Computed values

crystal; space group; case; method; remark; formation enthalpy [eV]
As₂B₂GaSb; Cm; neutral fluorine interstitial defect (Fᵢ), 30-atom supercell, elemental reference states; DFT (PBEsol); -; -2.32
AgAu₅; P4/mmm; neutral gold vacancy (V_Au) (site 3 of 3), in the silver-rich limit, using a cell of 24 atoms; DFT (LDA); doubtful: it includes the strain energy of another functional's geometry; 1.14
O₃Sn₂Zn; Pmn2₁; neutral oxygen vacancy (V_O) (next to 1 Sn and 2 Zn), 24-atom supercell, elemental reference states; MACE-MPA-0 (machine-learned potential); doubtful: it includes the strain energy of another functional's geometry; 3.41
AlCrHfRu; F-43m; neutral hafnium antisite on the ruthenium site (Hf_Ru), 32-atom supercell, elemental reference states; TM; doubtful; 2.83
Cu₆TaTe₈V; P-4m2; neutral tellurium antisite on the copper site (Te_Cu) (site 1 of 3), 32-atom supercell, elemental reference states; PET-OMat-S (machine-learned potential); -; 2.39
Mg₄NiRh; I422; neutral nickel antisite on the magnesium site (Ni_Mg), 24-atom supercell, elemental reference states; DFT (LDA); doubtful: it includes the strain energy of another functional's geometry; 1.29
AuMg₃N; Pm-3m; neutral magnesium interstitial (Mgᵢ), 40-atom supercell, elemental reference states; SCAN; doubtful: it includes the strain energy of another functional's geometry; 2.36
AlMo₅PtRu; Pmm2; neutral hydrogen interstitial defect (Hᵢ), 32-atom supercell, elemental reference states; r2SCAN+D3(BJ)-ATM; doubtful: it includes the strain energy of another functional's geometry; 0.48
C₂Hf₅N₄Ti; P-3m1; neutral titanium antisite on the hafnium site (Ti_Hf) (site 2 of 3), 36-atom supercell, elemental reference states; DFT (r2SCAN); -; 0.07
AuIn₃Pd₄; P4/mmm; neutral gold antisite on the indium site (Au_In) (site 2 of 3), 32-atom supercell, elemental reference states; DFT (r2SCAN); doubtful; 0.69
InGaAl2N4; C2/m; neutral N vacancy (next to 3 Al, 2 Ga and 1 In), 32-atom cell, from the pure elements; DFT (PBEsol); -; 3.27
CaMg₂Pt; Pnma; neutral calcium vacancy (V_Ca), 32-atom supercell, elemental reference states; hybrid DFT (HSE06); doubtful: it includes the strain energy of another functional's geometry; 2.09
C₃N₂Zr₈; C2/m; neutral oxygen interstitial defect (Oᵢ), 26-atom supercell, elemental reference states; DFT (r2SCAN); -; -6.02
AlAs₃Ga₂; Cc; neutral arsenic vacancy (V_As) (site 2 of 3), 48-atom supercell, elemental reference states; hybrid DFT (HSE06); doubtful: it includes the strain energy of another functional's geometry; 3.82
Al₆CuRu; P2/m; neutral copper vacancy (V_Cu), 32-atom supercell, elemental reference states; DFT (PBEsol); -; 0.83
Co₄MoTi₅; P4/mmm; neutral titanium vacancy (V_Ti) (site 2 of 3), 40-atom supercell, elemental reference states; DFT (PBEsol); -; 2.77
Ga₂RhSc₄Zn; R-3m; neutral gallium antisite on the zinc site (Ga_Zn), 32-atom supercell, elemental reference states; vdW-DF2; doubtful: it includes the strain energy of another functional's geometry; -0.02
FeGaMn₆N₂; Fm-3m; neutral gallium antisite on the manganese site (Ga_Mn), 40-atom supercell, elemental reference states; PET-OMat-S (machine-learned potential); -; 1.82
Br₃NiRb; P6₃/mmc; neutral fluorine interstitial defect (Fᵢ), 30-atom supercell, elemental reference states; WC; "not the ground state; doubtful: it includes the strain energy of another functional's geometry"; -1.01
C₂N₂NbTi₃; Cmmm; neutral carbon vacancy (V_C), 32-atom supercell, elemental reference states; r2SCAN+SOC; doubtful: it includes the strain energy of another functional's geometry; 0.81
Ti4TaRu3Cu2; Cm; neutral Ta-on-Ti antisite (site 4 of 4), 30-atom cell, from the pure elements; DFT (PBEsol); -; 0.75
Ga₆HfTi₅; Immm; neutral titanium vacancy (V_Ti) (site 1 of 3), 36-atom supercell, elemental reference states; MACE-MPA-0 (machine-learned potential); -; 1.57
AgAuPt₂Sc₄; R-3m; neutral platinum antisite on the gold site (Pt_Au), 32-atom supercell, elemental reference states; r2SCAN+SOC; doubtful: it includes the strain energy of another functional's geometry; -0.85
AlLaO₆Ti₂; Pmc2₁; neutral oxygen vacancy (V_O) (site 1 of 4), 40-atom supercell, elemental reference states; hybrid DFT (HSE06); doubtful: it includes the strain energy of another functional's geometry; 5.16